DFT results

Formula; Space group; System; Method; Remark; Result
ordered Na0.75Li0.25S; P3m1, No. 156; N-for-S substitution (site 4 of 8), with 12.5% nitrogen; PBE+D3; -; "total spin magnetic moment of the cell 1 μB; largest atomic spin magnetic moment 0.425 μB"
Ca2AsCl; P3m1; neutral Ca vacancy (4-fold site), under +1.5% of biaxial strain in the (0001) plane (on the ordered crystal's own axes), 36-atom cell; PBE+D4; doubtful; total spin magnetic moment of the cell 2 μB
CdHgSSe; P3m1, No. 156; neutral Cd vacancy defect, supercell of 36 atoms; PBE; doubtful; "total spin magnetic moment of the cell 0.492 μB; largest atomic spin magnetic moment 0.069 μB"
YSc3In3N7; R3m; O substituting for N (site 7 of 7), 4.76% O; PBEsol; doubtful: the moment doesn't fit the electron count, so bands are partly filled on this k-mesh; "total spin magnetic moment of the cell 0.621 μB; largest atomic spin magnetic moment 0.059 μB"